Calculated properties

formula & space group & method & result \\
\hline
orthorhombic TlCaVF$_{6}$ & Imma & r2SCAN+U shifted to the HSE06 gap & refractive index at long wavelengths 1.59; electronic permittivity 2.53; refractive index at 589 nm 1.61; birefringence at long wavelengths 0.046; birefringence at 589 nm 0.048; Abbe number 53 \\
cubic Li$_{4}$Ge & P2$_{1}$3 & r2SCAN shifted to the HSE06 gap & refractive index at long wavelengths 4.19; electronic permittivity 17.5; refractive index at 589 nm 4.68; onset of direct absorption at 1 per μm 0.84 eV; computed onset above band gap 0.39 eV; onset of direct absorption at 10 per μm 1.20 eV \\
rhombohedral PrCuO$_{2}$ & R$\bar{3}$m & r2SCAN shifted to the HSE06 gap & refractive index at long wavelengths 2.04; electronic permittivity 4.18; refractive index at 589 nm 2.13; birefringence at long wavelengths 0.129; birefringence at 589 nm 0.163; Abbe number 16 \\
triclinic K$_{4}$ZnW$_{3}$O$_{12}$ & P$\bar{1}$ & r2SCAN shifted to the HSE06 gap & refractive index at long wavelengths 1.73; electronic permittivity 3.00; refractive index at 589 nm 1.76; birefringence at long wavelengths 0.014; birefringence at 589 nm 0.015; Abbe number 41 \\
monoclinic C$_{12}$H$_{16}$CaN$_{12}$O$_{16}$Rb$_{2}$ & C2/m & r2SCAN+rVV10 shifted to the HSE06 gap & refractive index at long wavelengths 1.66; electronic permittivity 2.75; refractive index at 589 nm 1.68; birefringence at long wavelengths 0.321; birefringence at 589 nm 0.343; Abbe number 43 \\
monoclinic C$_{11}$H$_{9}$N$_{3}$O$_{2}$S & P2$_{1}$ & r2SCAN+rVV10 shifted to the HSE06 gap & refractive index at long wavelengths 1.97; electronic permittivity 3.87; refractive index at 589 nm 1.87; birefringence at long wavelengths 0.623; birefringence at 589 nm 1.020; onset of direct absorption at 1 per μm 1.89 eV \\
monoclinic K$_{2}$IrBr$_{2}$F$_{4}$ & C2/m & r2SCAN shifted to the HSE06 gap & refractive index at long wavelengths 1.71; electronic permittivity 2.92; refractive index at 589 nm 1.73; birefringence at long wavelengths 0.250; birefringence at 589 nm 0.309; onset of direct absorption at 1 per μm 1.96 eV \\
NaSnICl2 & P21/m & r2SCAN+rVV10 shifted to the HSE06 gap & refractive index at long wavelengths 2.08; electronic permittivity 4.34; refractive index at 589 nm 2.19; birefringence at long wavelengths 0.165; birefringence at 589 nm 0.213; Abbe number 13 \\
Er7C2NI12 & P-1 & r2SCAN+rVV10 shifted to the HSE06 gap & refractive index at long wavelengths 2.27; electronic permittivity 5.17; refractive index at 589 nm 2.43; birefringence at long wavelengths 0.069; birefringence at 589 nm 0.111; onset of direct absorption at 1 per μm 3.00 eV \\
monoclinic LiMn$_{2}$P$_{3}$O$_{10}$ & P2$_{1}$/m & r2SCAN+U shifted to the HSE06 gap & refractive index at long wavelengths 1.65; electronic permittivity 2.72; refractive index at 589 nm 1.66; birefringence at long wavelengths 0.020; birefringence at 589 nm 0.021; Abbe number 71 \\
monoclinic Sr$_{2}$SnF$_{8}$ & C2/m & r2SCAN shifted to the HSE06 gap & refractive index at long wavelengths 1.44; electronic permittivity 2.08; refractive index at 589 nm 1.45; birefringence at long wavelengths 0.024; birefringence at 589 nm 0.025; Abbe number 94 \\
monoclinic Pb$_{3}$Al$_{2}$F$_{12}$ & P2$_{1}$/c & r2SCAN shifted to the HSE06 gap & refractive index at long wavelengths 1.67; electronic permittivity 2.78; refractive index at 589 nm 1.69; birefringence at long wavelengths 0.011; birefringence at 589 nm 0.011; Abbe number 49 \\